DD-PBE0 on HSE06 geometries gives Sc_{Si} in zinc-blende silicon carbide (3C polytype, charge 0, spin 1/2, about C3v symmetry, nucleus: Si with 4 C at 1.88 to 1.89 Å, 3.3 Å from the atom with the most spin, mean of 3 alike) (remark: the isotropic part lacks core polarization) a ²⁹Si isotropic hyperfine coupling constant of 2.63 MHz and an anisotropic part b of the silicon-29 hyperfine interaction (where A∥ = a + 2b) of -0.31 MHz.